{"formula": "Ti substituting for Si at the Σ11 (113)[1-10] symmetric tilt grain boundary in fluorite CoSi2", "case": "substituting for Si 2.4 Å from the boundary plane, one solute atom per 0.94 nm²", "xc": "r²SCAN", "remark": "not checked against measurements", "segregation energy from a substitutional site in bulk CoSi2 (negative if bound) [eV]": -0.49}